DFT results

| Formula | Method | Activation barrier from the separately adsorbed reactants [eV] |
|---|---|---|
| *CH3C(CH3)NC(CH3)NC(CH2)CH2 + *O → *CH3C(CH2)NC(CH3)NC(CH2)CH2 + *OH on Cu(111) | RPBE//rev-vdW-DF2 | 0.55 |